Computed values

| formula | symmetry | case | functional | remark | substitution energy [eV] |
|---|---|---|---|---|---|
| A15 Nb3Si | - | Ca replacing Nb, 1 out of 24 | PET-OMAD-S (machine-learned potential) | - | 2.24 |
| In3AlAsSb3 | Amm2, No. 38 | S replacing As, 1 out of 4 | r2SCAN+D3(BJ) | - | -0.03 |
| PdTl2F6 | P-3m1 | In substituting for Tl, 1 in 6 | optB88-vdW | doubtful: it includes the strain energy of another functional's geometry | 0.33 |
| Sc3VRu4 | R-3m, No. 166 | W replacing vanadium, 1 out of 4 | BEEF-vdW | doubtful: it includes the strain energy of another functional's geometry | 0.05 |
| Pt2NiCuAl6 | Cm, No. 8 | Mn replacing Pt (next to 8 Al, 2 Cu and 1 Pt), 1 out of 6 | MS-PBEl | doubtful: it includes the strain energy of another functional's geometry | 2.88 |
| wadsleyite (Mg2SiO4) | Imma, No. 74 | C replacing Si, 1 out of 8 | DFT-PBEsol | - | 5.98 |
| BaCF | C2/m | B substituting for C, 1 in 8 | r2SCAN+D4 | - | 2.38 |
| BaH4O2Br2 | C2/c, No. 15 | N replacing O, 1 out of 16 | r2SCAN+D3(BJ) | - | 4.34 |
| Ta4WSe10 | - | Bi replacing Ta (site 4 of 4) in a sheet, 1 out of 8 | DFT-HSE06 | doubtful: it includes the strain energy of another functional's geometry | 3.75 |
| CaIrO3 | P6322, No. 182 | Pt replacing Ir, 1 out of 6 | DFT (LDA) | doubtful: it includes the strain energy of another functional's geometry | 0.92 |
| monoclinic Ag2CO3 | - | Co replacing C, 1 out of 6 | DFT-HSE06 | doubtful: it includes the strain energy of another functional's geometry | 3.23 |
| InGa3As4 | Pm | Al substituting for Ga (site 1 of 3), 1 in 12 | r2SCAN+D3(BJ) | - | -0.34 |
| LuRhSn | P31m, No. 157 | Pt replacing Rh (next to 6 Lu and 3 Sn), 1 out of 9 | r2SCAN+SOC | doubtful: it includes the strain energy of another functional's geometry | -0.84 |
| SrNi3Al2 | P6/mmm, No. 191 | Ge replacing Al, 1 out of 12 | OFR2 | doubtful: it includes the strain energy of another functional's geometry | -0.10 |
| chalcopyrite AgGaS2 | I-42d | Cu substituting for Ag, 1 in 8 | BEEF-vdW | doubtful: it includes the strain energy of another functional's geometry | -0.03 |
| ZnGeO3 ilmenite | - | Rh replacing Zn, 1 out of 8 | DFT-r2SCAN | - | 3.70 |